Simulation summary

When cleavage of the Hf–O bond by the oxygen atom of NH₂OH in a Hf(OH)₃-OHf(OH)₃ cluster representing HfO₂ in water (3 additional explicit water molecules, 1 M etchant, pathway in which the metal first binds the incoming group) is calculated with B3LYP-D4/C-PCM (remark: this method missed its lab check; the metal has fewer neighbors than in many solids, so may react far more easily than its film; the metal may hold too few waters; ωB97M-V's barriers on metals are below measured ones; forms with a further bridge, which can be much lower, were left out), the Gibbs energy change at 25 °C on going from the structure at the foot of the ωB97M-V barrier to the one at its top is 40.8 kJ/mol. When Ge-Ge scission by HF₂⁻(aq) (Ge model cluster: Ge(GeH₃)(OH)₂-GeH₃) (4 additional explicit water molecules, 1 M etchant, associative mechanism) is calculated with B3LYP-D4/C-PCM (remark: this method missed its lab check; ωB97M-V's barriers for Ge and SiGe are far above those from measured etch rates), the Gibbs energy change at 25 °C on going from the structure at the foot of the ωB97M-V barrier to the one at its top is 119.7 kJ/mol. When the aqueous oxidation of the Si-Si bond of SiH2(NH2)-SiH3 (a cluster model of silicon-rich nitride) by H2O2 (with 3 extra water molecules treated explicitly, 1 mol L⁻¹ etchant, oxidation via a multistep mechanism) is calculated with B3LYP-D4/C-PCM (remark: this method missed its lab check; probably overstates the barrier, as another protonated group would leave first), the Gibbs energy change at 25 °C on going from the structure at the foot of the ωB97M-V barrier to the one at its top is 47.4 kJ/mol. When Si-N bond cleavage in Si(NHSiH₃)₂F-NHSiH₃ (silicon nitride cluster model) by CH3COOH in water (3 additional explicit water molecules, 1 M etchant, associative mechanism) is calculated with B3LYP-D4/C-PCM (remark: this method missed its lab check; ωB97M-V's Si-N barriers are far below those from measured etch rates), the Gibbs energy change at 25 °C on going from the structure at the foot of the ωB97M-V barrier to the one at its top is 53.5 kJ/mol. We ran B3LYP-D4/C-PCM on the reaction Si(SiH₃)(OH)₂-SiH₃ + H2O (Si-Si cleavage, aqueous, Si cluster model) (etchant at 1 mol/L, no additional explicit waters, direct adduct-free path) (remark: this method missed its lab check) and found that its Gibbs energy change at 25 °C on going from the structure at the foot of the ωB97M-V barrier to the one at its top is 154.2 kJ/mol. We ran B3LYP-D4/C-PCM on acidic hydrolysis of SiH(CH₃)₂-OSiH₃ at the Si-O bond by H₃O⁺ in water (cluster model of a silylated oxide or low-k film) (3 additional explicit water molecules, 1 M etchant, associative mechanism) (remark: this method missed its lab check; probably too high, as the hydronium must stay beside the bond) and found that its Gibbs energy change at 25 °C on going from the structure at the foot of the ωB97M-V barrier to the one at its top is 94.8 kJ/mol. When cleavage of the Si–O bond by the oxygen atom of NH₂OH in a Si(OSiH₃)₂F-OSiH₃ cluster representing SiO₂ in water (3 additional explicit water molecules, 1 M etchant, associative mechanism) is calculated with B3LYP-D4/C-PCM (remark: this method missed its lab check), the Gibbs energy change at 25 °C on going from the structure at the foot of the ωB97M-V barrier to the one at its top is 78.0 kJ/mol. When Si–O bond cleavage in SiF₃-OSiH₃ (a cluster model of SiO₂) by H₂O₂ in aqueous solution with the reagent's O–O bond left intact (3 additional explicit water molecules, 1 M etchant, associative mechanism) is calculated with B3LYP-D4/C-PCM (remark: this method missed its lab check), the Gibbs energy change at 25 °C on going from the structure at the foot of the ωB97M-V barrier to the one at its top is 67.7 kJ/mol. We ran B3LYP-D4/C-PCM on hydrolytic Si–N scission mediated by aqueous NH₃ in a Si(NH₂)F₂-N(SiH₃)₂ cluster representing silicon nitride (3 additional explicit water molecules, 1 M etchant, associative mechanism) (remark: this method missed its lab check; ωB97M-V's Si-N barriers are far below those from measured etch rates) and found that its Gibbs energy change at 25 °C on going from the structure at the foot of the ωB97M-V barrier to the one at its top is 36.6 kJ/mol. When the Si-Si bond-breaking attack of OH⁻(aq) on the Si(SiH₃)₂(OH)-SiH₃ cluster model of silicon (6 additional explicit water molecules, 1 M etchant, associative mechanism) is calculated with B3LYP-D4/C-PCM (remark: this method missed its lab check), the Gibbs energy change at 25 °C on going from the structure at the foot of the ωB97M-V barrier to the one at its top is 58.6 kJ/mol. We ran B3LYP-D4/C-PCM on the aqueous cleavage of the Ga-O bond of Ga(OH)2(H2O)-OSn(OH)3 (a cluster model of an oxide of In, Ga, Zn or Sn, such as IGZO or ITO) by water (hydrolysis in pure H₂O, 3 explicit waters in addition to the reactants) (remark: this method missed its lab check; the metal has fewer neighbors than in many solids, so may react far more easily than its film; the metal may hold too few waters; ωB97M-V's barriers on metals are below measured ones; forms with a further bridge, which can be much lower, were left out) and found that its Gibbs energy change at 25 °C on going from the structure at the foot of the ωB97M-V barrier to the one at its top is 34.5 kJ/mol. We ran B3LYP-D4/C-PCM on Ge-O bond breaking by HF(aq) in SiGe modeled as a Ge(SiH₃)₃-OH cluster (microsolvated by 3 additional H2O, c(etchant) = 1 mol/L, direct path without an adduct) (remark: this method missed its lab check) and found that its Gibbs energy change at 25 °C on going from the structure at the foot of the ωB97M-V barrier to the one at its top is 66.8 kJ/mol.